DFT results

cubic In₂O₃, magnesium incorporated on the indium sublattice (Mg_{In}), charge state 0, total spin 1/2, In site with CN = 6 (avg. In–O 2.19 Å), point group ≈ C2 by PBEsol on HSE06 geometries (remark: a lower, rearranged state exists) -> integrated spin density summed over all In sites -0.01 electrons, integrated spin density summed over all Mg sites -0.01 electrons, integrated spin density summed over all O sites 1.01 electrons
cubic InP (F-43m), indium–phosphorus divacancy (V_{In}–V_{P}), Q = +1, S = 1/2, point group ~Cs by r²SCAN on HSE06 geometries -> integrated spin density summed over all In sites 0.03 electrons, integrated spin density summed over all P sites 0.97 electrons
diamond cubic Si (Fd-3m), indium at a substitutional site neighboring an oxygen interstitial (In_{Si}–Oᵢ), Q = 0, S = 1/2, point group ~Cs by PBEsol on HSE06 geometries -> integrated spin density summed over all In sites 0.10 electrons, integrated spin density summed over all O sites 0.03 electrons, integrated spin density summed over all Si sites 0.87 electrons